DFT results

* LaRhSn (P31m), Ga substituting for Sn, 1 in 9: r²SCAN energy of substitution 0.37 eV